Within r²SCAN, BiSb3O6 (space group P-1) is found to have a mean surface energy of the equilibrium shape of 0.21 J/m², a share of the equilibrium shape on its main form of face of 33 %, a flatness of the equilibrium shape of 2.3, an elongation of the equilibrium shape of 2.22, a sphericity of the equilibrium shape of 0.69 and a formation energy of a 5 nm particle of -1.340 eV per atom.
LiMgSn2Ta3WO16 (space group P-421m) was studied in r²SCAN, where its mean surface energy of the equilibrium shape equals 0.58 J/m², its share of the equilibrium shape on its main form of face equals 66 %, its flatness of the equilibrium shape equals 3.8, its elongation of the equilibrium shape equals 1, its sphericity of the equilibrium shape equals 0.67 and its formation energy of a 5 nm particle equals -2.555 eV per atom.
Within r2SCAN+U, Ba2NiPtO6 (space group P21/m) is found to have a mean surface energy of the equilibrium shape of 0.78 J/m², a share of the equilibrium shape on its main form of face of 48 %, a flatness of the equilibrium shape of 1.01, an elongation of the equilibrium shape of 2.8, a sphericity of the equilibrium shape of 0.81 and a formation energy of a 5 nm particle of -1.741 eV per atom.
Within r²SCAN, NaY3C2 (space group P63/mmc) is found to have a mean surface energy of the equilibrium shape of 0.66 J/m², a share of the equilibrium shape on its main form of face of 52 %, a flatness of the equilibrium shape of 2.24, an elongation of the equilibrium shape of 1, a sphericity of the equilibrium shape of 0.80 and a formation energy of a 5 nm particle of -0.190 eV per atom.
Hf3Si4SbTe (space group Cmcm) was studied in r²SCAN, where its mean surface energy of the equilibrium shape equals 0.65 J/m², its share of the equilibrium shape on its main form of face equals 64 %, its flatness of the equilibrium shape equals 3.84, its elongation of the equilibrium shape equals 1.05, its sphericity of the equilibrium shape equals 0.69 and its formation energy of a 5 nm particle equals -0.459 eV per atom.
Within r²SCAN, Hf2Ti2Nb2CdB10O2 (space group P-6m2) is found to have a mean surface energy of the equilibrium shape of 0.67 J/m², a share of the equilibrium shape on its main form of face of 83 %, a flatness of the equilibrium shape of 10.12 and an elongation of the equilibrium shape of 1.
Within r2SCAN+rVV10, Th13O14Te12 (space group I4/mmm) is found to have a mean surface energy of the equilibrium shape of 0.56 J/m², a share of the equilibrium shape on its main form of face of 69 %, a flatness of the equilibrium shape of 4.34, an elongation of the equilibrium shape of 1, a sphericity of the equilibrium shape of 0.65 and a formation energy of a 5 nm particle of -2.891 eV per atom.
Within r²SCAN, MgNb3O6 (space group P6322) (remark: with most of the surface rearranged) is found to have a mean surface energy of the equilibrium shape of 1.40 J/m², a share of the equilibrium shape on its main form of face of 45 %, a flatness of the equilibrium shape of 1.25, an elongation of the equilibrium shape of 1, a sphericity of the equilibrium shape of 0.94 and a formation energy of a 5 nm particle of -2.578 eV per atom.